Simulation summary

DFT (PBEsol) gives titanium(II) selenide (P63/mmc) a near-Fermi-level density of states (DOS, window half-width ≈ 0.2 eV) of 0.570 states/eV per atom.
r2SCAN meta-GGA predicts that orthorhombic PtSi (Pnma) has a near-Fermi-level density of states (DOS, window half-width ≈ 0.2 eV) of 0.210 states/eV per atom.
DFT (PBE) predicts that SrCaRuO4 (I4mm) has a near-Fermi-level density of states (DOS, window half-width ≈ 0.2 eV) of 0.471 states/eV per atom and a DOS spin polarization near EF of 9.31 %.
DFT (PBEsol) predicts that AuCuIn8 (C222) ((001) plane strained biaxially by -4.5%, remaining dimensions unchanged) (remark: doubtful) has a near-Fermi-level density of states (DOS, window half-width ≈ 0.2 eV) of 0.350 states/eV per atom and a total energy per atom referenced to zero strain of 48.41 meV/atom.
WC predicts that iridium has a near-Fermi-level density of states (DOS, window half-width ≈ 0.2 eV) of 0.912 states/eV per atom and an avg. Fermi velocity vF of 7.899 10⁵ m/s.
DFT (PBEsol) gives InBP2 (R3m) a near-Fermi-level density of states (DOS, window half-width ≈ 0.2 eV) of 0.065 states/eV per atom.
DFT (PBEsol) gives CrMoN2 (P-3m1) ((0001) plane strained biaxially by +2.4%, remaining dimensions unchanged) (remark: doubtful) a near-Fermi-level density of states (DOS, window half-width ≈ 0.2 eV) of 0.733 states/eV per atom and an avg. Fermi velocity vF of 4.049 10⁵ m/s.
DFT (PBE) predicts that K2IrF6 (P-3m1) has a near-Fermi-level density of states (DOS, window half-width ≈ 0.2 eV) of 0.757 states/eV per atom, a DOS spin polarization near EF of -99.22 % and a maximum site-projected spin moment of 0.692 μ_B.
DFT (PBE) predicts that a 2D form of WTiSe3Te has a near-Fermi-level density of states (DOS, window half-width ≈ 0.2 eV) of 0.561 states/eV per atom.
DFT (PBE) gives copper germanium telluride (Imm2) ((100) biaxial strain, ε = +2%) a near-Fermi-level density of states (DOS, window half-width ≈ 0.2 eV) of 0.197 states/eV per atom.
PBE+D3(BJ) gives InB3N3As (Pmm2) a near-Fermi-level density of states (DOS, window half-width ≈ 0.2 eV) of 0.197 states/eV per atom.
DFT (PBEsol) predicts that a 2D form of Nb3SnSe2S6 (biaxial strain ε∥ = +1.5%) (remark: doubtful) has a near-Fermi-level density of states (DOS, window half-width ≈ 0.2 eV) of 0.410 states/eV per atom.
MS2 gives Mn2Ni4HgSi (R-3m) a near-Fermi-level density of states (DOS, window half-width ≈ 0.2 eV) of 0.620 states/eV per atom, a DOS spin polarization near EF of -27.37 % and a maximum site-projected spin moment of 3.576 μ_B.
DFT (PBEsol) gives Sr2HfMnO6 (P4/mmm) (started as P4/mmm) (remark: not the ground state; doubtful) a near-Fermi-level density of states (DOS, window half-width ≈ 0.2 eV) of 0.143 states/eV per atom and a DOS spin polarization near EF of 94.78 %.
DFT-LDA predicts that Mo3Mn3IrPt (Pm) (+4.5% biaxial strain in the (001) plane) has a near-Fermi-level density of states (DOS, window half-width ≈ 0.2 eV) of 1.171 states/eV per atom, a total energy per atom referenced to zero strain of 76.82 meV/atom and a half-trace of the in-plane stress tensor (compression negative) of 19.73 GPa.
MS2 predicts that zinc germanium dinitride (Ima2) (external pressure of 20 GPa) has a near-Fermi-level density of states (DOS, window half-width ≈ 0.2 eV) of 0.031 states/eV per atom.
DFT (PBEsol) predicts that ordered SrAuSi0.5Ge0.5 (Pmm2) has a near-Fermi-level density of states (DOS, window half-width ≈ 0.2 eV) of 0.534 states/eV per atom.
DFT (PBE) predicts that ordered Hf0.5Ti0.5Si0.75Ge0.25 (Pm) ([001]–[010] shear strain: +1.8%) has a near-Fermi-level density of states (DOS, window half-width ≈ 0.2 eV) of 0.284 states/eV per atom, a total energy per atom referenced to zero strain of 2.310 meV/atom and a shear stress τ of 2.499 GPa.
DFT (PBE) gives W3GeSi5 (Imm2) ((001) biaxial strain, ε = -1.6%) a near-Fermi-level density of states (DOS, window half-width ≈ 0.2 eV) of 0.124 states/eV per atom, a total energy per atom referenced to zero strain of 11.50 meV/atom and a half-trace of the in-plane stress tensor (compression negative) of -8.247 GPa.
DFT-LDA predicts that Ba2TaSnO6 (P4/mmm) has a near-Fermi-level density of states (DOS, window half-width ≈ 0.2 eV) of 0.067 states/eV per atom.
DFT (PBEsol) gives Mg4CuSe5 (I4/mmm) ((001) plane strained biaxially by +1.5%, remaining dimensions unchanged) a near-Fermi-level density of states (DOS, window half-width ≈ 0.2 eV) of 0.330 states/eV per atom, a total energy per atom referenced to zero strain of 4.332 meV/atom and a half-trace of the in-plane stress tensor (compression negative) of 2.277 GPa.
WC predicts that Bi2RuAlO6 (Fm-3m) has a near-Fermi-level density of states (DOS, window half-width ≈ 0.2 eV) of 0.435 states/eV per atom and a DOS spin polarization near EF of -21.53 %.
MS2 predicts that SbNbBi2I2 (P-6m2) has a near-Fermi-level density of states (DOS, window half-width ≈ 0.2 eV) of 0.688 states/eV per atom.
r2SCAN meta-GGA predicts that LiMg2 (P-3m1) ([11-20] axis strained by +2.25%, remaining dimensions unchanged) has a near-Fermi-level density of states (DOS, window half-width ≈ 0.2 eV) of 0.409 states/eV per atom.